Computed values

MoP (P-6m2), WC-type structure, in tension along [0001], other stresses relaxed / DFT-r2SCAN / distance between the Mo-P neighbours that the load stretches most (at 0% tensile strain): 2.453 Å / distance between the Mo-P neighbours that the load stretches most (at 1% tensile strain): 2.459 Å / distance between the Mo-P neighbours that the load stretches most (at 2.5% tensile strain): 2.469 Å / distance between the Mo-P neighbours that the load stretches most (at 5% tensile strain): 2.486 Å / distance between the Mo-P neighbours that the load stretches most (at 7.5% tensile strain): 2.503 Å / distance between the Mo-P neighbours that the load stretches most (at 10% tensile strain): 2.519 Å